Simulation summary

DFT (LDA) predicts that Ga5AlSb6 in Pm has an E_form of -0.12 eV atom⁻¹.
Experimentally, bulk HgSe (F-43m) has a band gap of 0.0 eV (zero-gap material). HSE06@PBE predicts that the (101̄0) surface of HgSe in P3₂21 (film thickness 4.9 Å) has a calculated direct gap E_g,dir of 1.608 eV.
DFT-PBE predicts that the (112̄0) surface of Sc₂TaNbN₄ in P6̄m2 (film thickness 4.6 Å) has a vacuum work function of 3.36 eV.
PBE+D3(BJ) gives a freestanding sheet of Ga₂SeS in P3m1 (4-layer slab) an IP of 5.34 eV.
DFT-PBEsol gives Hf₄TiN₅ in I4/mmm a bulk modulus of 282 GPa.
DFT-PBEsol predicts that the (110) surface of FeCoB in Fmmm (film thickness 7.1 Å) has an average distance from each atom to its closest neighbor of 2.024 Å, an extent of the slab's atomic coordinates along the surface normal of 6.340 Å and a shortest interatomic contact of 1.933 Å.
mBJ gives Zr3GeSi2N8 in Pm (remark: doubtful) a hole effective mass (harmonic mean over directions) of 2.405 m0.
DFT-PBEsol predicts that Oᵢ⁰ in β-MnO₂ (24-atom host supercell) has a largest displacement magnitude among host-lattice atoms of 0.349 Å.
PET-OMat-S (machine-learned potential) gives the (112̄0) surface of Pt₂Si₃ in P6₃/mmc (film thickness 3.9 Å) a γ_surf of 1.08 J/m2.
Experimentally, bulk MgF2 (P42/mnm) has a band gap of 12.2 eV. HSE06@PBE gives the (001) surface of rutile MgF₂ (film thickness 6.2 Å) a calculated VBM–CBM gap of 8.37 eV.
DFT-PBEsol gives Ba2Si3Ge in Imm2 an E_form of -0.42 eV atom⁻¹.
PET-MAD-S 1.6 (machine-learned potential) predicts that the (010) surface of GeSi4C in Cm (5.4 Å film) has a γ_surf of 1.36 J/m2.